According to DFT-HSE06, Bi2YLa (R-3m) (biaxial ε∥ = +1%, (10-10) plane) has a density of states within about 0.2 eV of the Fermi energy of 0.097 states/eV per atom, a ΔE vs. the undeformed cell of 2.037 meV atom⁻¹ and an average in-plane stress (σxx + σyy)/2 (tensile > 0) of 0.946 GPa.
According to DFT-HSE06, Ta2WAl (P4/mmm) has a density of states within about 0.2 eV of the Fermi energy of 0.364 states/eV per atom and a mean Fermi speed of 4.258 10⁵ m/s.
At the revTPSS level, Al3V2 (C2/m) (under uniaxial strain of -2% in the [001] direction) shows a density of states within about 0.2 eV of the Fermi energy of 0.387 states/eV per atom.
According to DFT-HSE06, Sn3CoFe2 (Cmmm) has a density of states within about 0.2 eV of the Fermi energy of 0.328 states/eV per atom, a spin polarisation in the vicinity of the Fermi level of 4.12 % and a maximum atom-resolved spin moment of 3.076 μ_B.
According to BEEF-vdW, AlZr (P4/mmm) has a density of states within about 0.2 eV of the Fermi energy of 0.759 states/eV per atom, a mean Fermi speed of 4.813 10⁵ m/s, a polarization-averaged intraband plasma energy of 5.256 eV, a Drude ħω_p (ab-plane component) of 5.579 eV, an intraband plasma frequency ωp (E ∥ c) of 4.542 eV and a mean ρ0 × λ over crystal directions of 9.684 10⁻¹⁶ Ω m².
According to DFT-PBEsol, SnCoLa3 (Pm-3m) (+1.6% biaxial (111) strain at constant perpendicular cell length) has a density of states within about 0.2 eV of the Fermi energy of 0.778 states/eV per atom, a ΔE vs. the undeformed cell of 5.652 meV atom⁻¹ and an average in-plane stress (σxx + σyy)/2 (tensile > 0) of 1.953 GPa.
At the DFT-HSE06 level, SnZnCuTi (Pmmm) shows a density of states within about 0.2 eV of the Fermi energy of 0.314 states/eV per atom, a mean Fermi speed of 6.219 10⁵ m/s, a Hill shear modulus of 64.06 GPa, a Young's modulus E in the Hill approximation of 161.1 GPa, a Poisson's ratio (Hill) of 0.257 and a vL (polycrystal) of 5.076 km s⁻¹.
At the DFT (LDA) level, NiPt2Co (P2/m) shows a density of states within about 0.2 eV of the Fermi energy of 1.300 states/eV per atom, a mean Fermi speed of 2.940 10⁵ m/s, a spin polarisation in the vicinity of the Fermi level of -62.60 % and a maximum atom-resolved spin moment of 1.791 μ_B.
At the SCAN+rVV10 level, La3Te2S (P-3m1) (under 4 GPa) shows a density of states within about 0.2 eV of the Fermi energy of 0.607 states/eV per atom.
According to TASK, SnCrO2 (P63/mmc) (biaxial ε∥ = +0.75%, (11-20) plane) has a density of states within about 0.2 eV of the Fermi energy of 0.096 states/eV per atom, a spin polarisation in the vicinity of the Fermi level of 7.18 % and a maximum atom-resolved spin moment of 3.151 μ_B.
At the rVV10 level, Sn2TiSe6 (C2/m) (under uniaxial strain of -2.4% in the [010] direction) shows a density of states within about 0.2 eV of the Fermi energy of 0.377 states/eV per atom, a ΔE vs. the undeformed cell of 2.897 meV atom⁻¹ and a tension-positive uniaxial stress of -1.306 GPa.
At the DFT-HSE06 level, Ni2Lu2Te (P-6m2) shows a density of states within about 0.2 eV of the Fermi energy of 0.707 states/eV per atom.
At the DFT-r2SCAN level, Cd2MgTe3 (P-3m1) shows a density of states within about 0.2 eV of the Fermi energy of 0.284 states/eV per atom.
At the AM05 level, YMnIr2Al (I-4m2) (remark: not the ground state) shows a density of states within about 0.2 eV of the Fermi energy of 0.821 states/eV per atom, a spin polarisation in the vicinity of the Fermi level of 20.17 % and a maximum atom-resolved spin moment of 3.039 μ_B.
At the DFT-PBEsol level, FeCo4Zn3 (P4/mmm) shows a density of states within about 0.2 eV of the Fermi energy of 1.016 states/eV per atom, a spin polarisation in the vicinity of the Fermi level of -66.26 %, a Hill shear modulus of 82.87 GPa, a Young's modulus E in the Hill approximation of 217.3 GPa, a C11 of 243.0 GPa and a C12 of 168.8 GPa.
At the DFT-PBEsol level, In2ZnAl3 (P4/mmm) (remark: doubtful) shows a density of states within about 0.2 eV of the Fermi energy of 0.420 states/eV per atom.